{"compound": "Pb1 Rb2 Te2", "space_group": "#72", "system": "biaxial ε_∥ = -0.75%, (001) plane", "method": "GGA-PBEsol", "atomic volume [Å^3/atom]": 45.0}
{"compound": "Ba2RuFeO6", "space_group": "Fm-3m", "system": "+0.75% uniaxial strain along [111]", "method": "HSE", "calculated band gap [eV]": 1.38}
{"compound": "B8 Cr1 W1", "space_group": "#31", "system": "at a pressure of 8 GPa", "method": "PET-OMat-S (machine-learned potential)", "atomic volume [Å^3/atom]": 7.8}
{"compound": "Fe1 Ga3 Ge2 Sc3", "space_group": "#189", "system": "biaxial ε_∥ = -1%, (101̄0) plane", "method": "r²SCAN", "atomic volume [Å^3/atom]": 16.6}
{"compound": "ordered Ba₀.₅Sr₁.₅YO₃", "space_group": "#5", "method": "GGA-PBEsol", "average nearest-neighbor distance at the 6-coordinate Y site [angstrom]": 2.398}
{"compound": "Ag2 Ra1 S4 Si1", "space_group": "#23", "method": "mBEEF", "remark": "doubtful: it includes the strain energy of another functional's geometry", "formation energy from the elements [eV per atom]": -1.02}
{"compound": "Ca1 Li1", "space_group": "#221", "method": "LAK", "atomic volume [Å^3/atom]": 32.3}
{"compound": "Cu2 Ge1 P1 Sc1", "space_group": "#107", "method": "PET-OMat-S (machine-learned potential)", "bulk modulus B_0 [GPa]": 109}
{"compound": "SiGe", "space_group": "P-3m1", "method": "HSE", "atomic volume [Å^3/atom]": 21.3}
{"compound": "O4 Ru1 Si1", "space_group": "#65", "method": "r²SCAN", "DOS within ~0.2 eV of E_F [states/eV per atom]": 0.365}
{"compound": "Ni2 Pd1", "space_group": "#12", "method": "r²SCAN", "total magnetic moment per atom [μB/atom]": 0.62}
{"compound": "Pb3ZrTi2O9", "space_group": "P4/mmm", "system": "at 1.5 GPa", "method": "GGA-PBEsol", "calculated direct band gap [eV]": 1.585}
{"compound": "Ag2 La3 Ni1 Sn3", "space_group": "#189", "method": "HSE", "lowest zone-center optical phonon frequency (negative if imaginary) [1/cm]": 74.23}
{"compound": "Co1 Ir1 Ni2 Si8", "space_group": "#166", "system": "at a pressure of 6 GPa", "method": "r²SCAN", "unit cell dimension a [angstrom]": 3.790, "unit-cell parameter c [angstrom]": 37.53, "calculated density [g/cm3]": 6.328, "mean nearest-neighbor separation [angstrom]": 2.290, "average nearest-neighbor distance at the 8-coordinate Ir site [angstrom]": 2.403}
{"compound": "ordered Mg₀.₂₅Hg₀.₅Zn₀.₂₅Te", "space_group": "#115", "system": "[001] axis strained uniaxially by +0.5%", "method": "CHGNet 0.3.0 (machine-learned potential)", "E_strained − E_unstrained [meV atom⁻¹]": 0.014, "uniaxial stress σ (positive in tension) [GPa]": 0.025}
{"compound": "C4H3BrN2", "space_group": "P21/c", "system": "at 1 GPa", "method": "LDA", "harmonic mean of the directional hole effective masses [m0]": 1.503}
{"compound": "B1 N8 Sc1 Y6", "space_group": "#10", "method": "optB88-vdW", "remark": "doubtful: it includes the strain energy of another functional's geometry", "formation energy from the elements [eV per atom]": -1.68}
{"compound": "Bi1 Mg2 O6 Sb1", "space_group": "#148", "method": "HLE17", "threshold energy for strong absorption (10 per micrometer) [eV]": 3.425, "spectral reflectance at 589 nm [%]": 12.94, "refractive index n (λ = 589 nm)": 2.123, "k (589 nm)": 0.000, "refractive index n (λ = 193 nm)": 1.877, "k (193 nm)": 1.030}
{"compound": "ordered Mg₀.₅Zn₀.₅S₀.₂₅Se₀.₅Te₀.₂₅", "space_group": "#38", "method": "MACE-MPA-0 (machine-learned potential)", "atomic volume [Å^3/atom]": 26.1}
{"compound": "Hf5 Zn3", "space_group": "#123", "system": "biaxial ε_∥ = -3%, (001) plane", "method": "r²SCAN", "remark": "doubtful: the k-mesh, or the interpolation on it, may be too coarse", "DOS within ~0.2 eV of E_F [states/eV per atom]": 0.570}
{"compound": "Cl4 Li2 Mn1", "space_group": "#82", "method": "SCAN", "highest spin magnetic moment among all atomic sites [μ_B]": 4.387}
{"compound": "Al1 Co2 Cu1", "space_group": "#123", "method": "GGA-PBEsol", "atomic volume [Å^3/atom]": 11.2}
{"compound": "tetragonal YC₂", "space_group": "#139", "system": "[110] axis strained uniaxially by -1%", "method": "r²SCAN", "average transverse strain [%]": 0.144}
{"compound": "Ge3Sc2Se3Te3", "space_group": "R3m", "system": "+1.2% biaxial strain in the (0001) plane", "method": "r2SCAN+rVV10", "atomic volume [Å^3/atom]": 27.0}